| Formula | Symmetry | Method | Volume per atom [Å^3/atom] |
|---|---|---|---|
| NbSeBr | C2/m | r2SCAN+D4 | 24.8 |
| La2GaSiH3 | Amm2 | r2SCAN | 16.0 |